Within LAK on r²SCAN geometries, a Zn atom (bonded to 4 O; to 5 O without the defect; 2.51 Å from the defect) at an O vacancy (charge +2; the missing O was bonded to 2 In, 1 Ga and 1 Zn; nearest metals In at 2.4 Å, In at 2.5 Å, Zn at 2.5 Å, Ga at 2.9 Å and Ga at 3.4 Å) in amorphous InGaZnO$_{4}$ quenched at 3 K/ps (remark: such values missed their lab check; a learned potential made the glass) is found to have a QCC C_Q for Zn-67 of 31.5 MHz.